compound; system; functional; Si–C separation at the saddle point for the bond that breaks [angstrom]; lower bound on the imaginary frequency of the transition state [cm⁻¹]; ΔZPE‡ [eV]
bare Mo(110) surface; "reaction C5H14NSi* → CH2* + C4H12NSi* at a full inhibitor layer of (dimethylamino)trimethylsilane (bound by SiMe3(NMe2) → SiC5H14N* + ½ H2; 2.0 per nm²), 1.54 nm² supercell"; r²SCAN+rVV10; 2.10; 153; -0.04
bare Ru(0001) surface; "reaction C8H20NSi* → CH2* + C7H18NSi* at a full inhibitor layer of butyl(dimethylamino)dimethylsilane (bound by SiMe2(nBu)(NMe2) → SiC8H20N* + ½ H2; 1.9 per nm²), 1.57 nm² supercell"; r²SCAN+rVV10; 2.02; 112; -0.04